## low-cristobalite SiO2 (101) facet carrying trimethylsilyloxy groups at 2.4/nm² and OH at 2.4/nm², C atom (in a molecule with no bond to the surface; bonded to 3 H and S) of intact adsorbed MeSO3H, θ = 0.61 nm⁻²
PBEsol ΔSCF on r2SCAN+rVV10 geometries results
remark: its lab check passed, but had no case like this; one of several forms of this termination
core-level C 1s binding energy (from the vacuum level of the adsorbate-free surface, calibrated to one measured line): 290.82 eV

## Ru(0001), with a quarter layer of O in hcp hollows (2×2), C atom (bonded to 3 H and C; one of 12 alike) of intact adsorbed Hf(OtBu)4, coverage 0.57 per nm²
PBEsol ΔSCF on r2SCAN+rVV10 geometries results
remark: its lab check passed, but had no case like this; a bond of the surface opens
core-level C 1s binding energy (from the Fermi level, calibrated to one measured line): 284.63 eV

## clean Cu(111) surface, C atom (in C2H5N; bonded to 2 H and N) of the adsorbed product of the step NMe2* → MeN=CH2* + H* (earlier: NMe2 is adsorbed alone), θ = 1.14 nm⁻²
PBEsol ΔSCF on r2SCAN+rVV10 geometries results
remark: its lab check passed, but had no case like this; the product may have lower forms
core-level C 1s binding energy (from the Fermi level, calibrated to one measured line): 284.96 eV

## hydroxylated wurtzite ZnO(0001) with a bridging OH density of 5.6 × 10¹⁴ cm⁻², C atom (in C10H14InO4; bonded to H and 2 C; one of 2 alike) of the adsorbed product of the step O-H* + In(acac)3 → O-In(acac)2* + Hacac, θ = 0.92 nm⁻²
r2SCAN ΔSCF on r2SCAN+rVV10 geometries results
remark: its lab check passed, but had no case like this; the slab has an unscreened polarization field; the slab's own field lowers the top's lines by roughly 0.2 eV against the substrate's; the product may have lower forms
core-level C 1s binding energy (from the vacuum level of the adsorbate-free surface, calibrated to one measured line): 287.92 eV

## a-Al2O3 with OH coverage of 7.2 nm⁻², C atom (in C12H33N4Zr; bonded to 3 H and N; one of 4 alike) of reacted Zr(NEtMe)4 (turned into C12H33N4Zr (with H from the slab, on O)), θ = 0.45 nm⁻²
HSE06 ΔSCF on r2SCAN+rVV10 geometries results
remark: its lab check passed, but had no case like this; one small patch, and a learned potential made the glass; the surface is metastable, as it has a lower form; other products may be lower
core-level C 1s binding energy (from the vacuum level of the adsorbate-free surface, calibrated to one measured line): 290.86 eV

## hydroxylated monoclinic HfO2(-111), with 2.3 terminal OH, 2.3 bridging OH and 2.3 H2O per nm², C atom (bonded to 3 H and C) of intact adsorbed EtOH, coverage 0.76 per nm²
HSE06 ΔSCF on r2SCAN+rVV10 geometries results
remark: its lab check passed, but had no case like this
core-level C 1s binding energy (from the vacuum level of the adsorbate-free surface, calibrated to one measured line): 290.68 eV

## fluorine-passivated Si(100)-2×1 surface with a single F on every dimer atom, C atom (bonded to 3 H and N; one of 10 alike) of intact adsorbed Ta(NMe2)5, θ = 0.85 nm⁻²
r2SCAN ΔSCF on r2SCAN+rVV10 geometries results
remark: its lab check passed, but had no case like this; at best metastable, as a reacted form is lower
core-level C 1s binding energy (from the vacuum level of the adsorbate-free surface, calibrated to one measured line): 291.00 eV

## (0001) face of beta-Si3N4 bearing 6.0 OH and 6.0 NH species per square nanometre, C atom (in C12H33N4Zr; bonded to 3 H and N; C-N 1.44 Å; one of 3 alike) of reacted Zr(NEtMe)4 (turned into C12H33N4Zr (with H from the slab, on O)), θ = 0.67 nm⁻²
HSE06 ΔSCF on r2SCAN+rVV10 geometries results
remark: its lab check passed, but had no case like this; the surface is metastable, as it has a lower form; other products may be lower
core-level C 1s binding energy (from the vacuum level of the adsorbate-free surface, calibrated to one measured line): 290.74 eV

## hydroxylated anatase TiO2(001) slab with 4.7 terminally bound OH per nm² of surface, C atom (bonded to H and 2 N; C-N 1.33 Å) of intact adsorbed 1,2,4-triazole, θ = 0.78 nm⁻²
r2SCAN ΔSCF on r2SCAN+rVV10 geometries results
remark: the real surface's full reconstruction is left out
core-level C 1s binding energy (from the vacuum level of the adsorbate-free surface, calibrated to one measured line): 292.38 eV

## clean Pt(111) surface, C atom (bonded to H, O and 2 C) of intact adsorbed iPrOH, θ = 0.94 nm⁻²
PBEsol ΔSCF on r2SCAN+rVV10 geometries results
core-level C 1s binding energy (from the Fermi level, calibrated to one measured line): 285.67 eV

## Ge(100)-(2×1), with one SH and one H on each dimer, and every SH on the same side of the row, C atom (in C6H18HfN3; bonded to 3 H and N; one of 6 alike) of the adsorbed product of the step S-H* + Hf(NMe2)4 → S-Hf(NMe2)3* + HNMe2, coverage 0.78 per nm²
PBEsol ΔSCF on r2SCAN+rVV10 geometries results
remark: its lab check passed, but had no case like this; the product may have lower forms
core-level C 1s binding energy (from the vacuum level of the adsorbate-free surface, calibrated to one measured line): 290.80 eV

## bare Rh(111), C atom (in CO; bonded to O, and to 3 Rh of the surface; one of 2 alike) of the adsorbed product of the step Co(C5H5)(CO)* → Co(C5H5)* + CO* (earlier: CoCp(CO)2 dissociates at its bond to CO), coverage 1.01 per nm²
r2SCAN ΔSCF on r2SCAN+rVV10 geometries results
remark: its lab check passed, but had no case like this; may be in another magnetic state; the product may have lower forms
core-level C 1s binding energy (from the Fermi level, calibrated to one measured line): 285.26 eV

## hydroxylated monoclinic ZrO2 (-111) facet with 4.5 μ-OH groups per nm², C atom (bonded to 2 H, C and S) of intact adsorbed HexSH, θ = 0.75 nm⁻²
PBEsol ΔSCF on r2SCAN+rVV10 geometries results
remark: its lab check passed, but had no case like this; at best metastable, as a reacted form is lower
core-level C 1s binding energy (from the vacuum level of the adsorbate-free surface, calibrated to one measured line): 290.27 eV

## clean β-Ga2O3(010) surface, C atom (in C4H10AlO; bonded to 3 H and C; 3.2 Å above the adsorbate-free surface's top heavy atom) of reacted AlMe2(OiPr) (split into C4H10AlO (on Ga and O) and CH3 (on Ga)), θ = 0.73 nm⁻²
r2SCAN ΔSCF on r2SCAN+rVV10 geometries results
remark: its lab check passed, but had no case like this; the surface is metastable, as it has a lower form; other products may be lower
core-level C 1s binding energy (from the vacuum level of the adsorbate-free surface, calibrated to one measured line): 289.95 eV

## clean W(110) surface, C atom (in C8H21N2Si; bonded to H, N and C, and to 2 W of the surface) of reacted SiH2(NEt2)2 (split into C8H21N2Si (on W) and H (on W)), θ = 0.67 nm⁻²
r2SCAN ΔSCF on r2SCAN+rVV10 geometries results
remark: its lab check passed, but had no case like this; other products may be lower
core-level C 1s binding energy (from the Fermi level, calibrated to one measured line): 285.49 eV

## clean GaN(10-10) slab, C atom (in C2H7Si; bonded to 3 H and Si; one of 2 alike) of reacted SiHMe3 (split into C2H7Si (on N) and CH3 (on Ga)), θ = 1.01 nm⁻²
PBEsol ΔSCF on r2SCAN+rVV10 geometries results
remark: its lab check passed, but had no case like this; other products may be lower
core-level C 1s binding energy (from the vacuum level of the adsorbate-free surface, calibrated to one measured line): 289.33 eV